Q: What does LAK on r2SCAN geometries give for a Zn atom (bonded to 4 O; 2.76 Å from the defect) at interstitial H (charge -1; as a hydroxyl; nearest metals In at 2.4 Å, In at 2.6 Å, Zn at 2.6 Å, Zn at 2.8 Å and Ga at 2.9 Å) in InGaZnO$_4$ (amorphous, quench rate = 270 K/ps) (remark: such values missed their lab check; a learned potential made the glass; it may ionize in a larger cell; metals trap two of the electrons, and in HSE06 such forms are almost never as stable as charge +1; includes a lasting rearrangement of the glass)?
A: The quadrupole coupling C_Q of ⁶⁷Zn is -28.2 MHz.

Q: What does DFT-r2SCAN give for P-4m2 InAlP$_2$ with 6.8×10²⁰ Be atoms/cm³ occupying 6.25% of the Al positions (ordered alloy phase, periodic dopants in the neutral charge state, undoped r2SCAN lattice vectors, spin-orbit effects omitted) (remark: not checked against measurements)?
A: The Fermi level below the valence band edge (undoped host with as many holes in rigid bands) is 0.213 eV and the density of states at the Fermi level (undoped host with as many holes in rigid bands) is 6.8e+21 per eV per cm³.

Q: What does r2SCAN molecular dynamics give for the recoil ejection of SiCl2 from the surface of α-quartz SiO$_2$(0001) originally carrying 9.7 geminal silanols per square nanometre, with Cl in place of OH at 6.3 per square nanometre (single trajectory, 27.9 eV kick to the whole SiCl$_2$ group along the outward normal (2 Si-O surface bonds, Si 3.86 Å below the topmost atom), 1.44 nm² cell at 0 K, fragment taken as the kicked atoms with the ligands they carried, less any lost on the way)?
A: The greatest force pulling the departing fragment back is 8.81 eV/Å and the rise of the departing fragment at the greatest force is 0.95 Å.

Task: estimate the r2SCAN on r2SCAN+rVV10 geometries result for the reaction C=C + HCl → C(Cl)-CH of one molecule with one C=C bond in hydrogenated amorphous carbon (a-C:H) with 36% H (modelled as C96H54) (lowest found in a search over such bonds) (remark: the same calculation in r2SCAN+rVV10 missed its lab check on reaction energies; the glass is a bond-switching model).
Answer: reaction energy (from the free gas and the empty glass, negative if favourable) -1.34 eV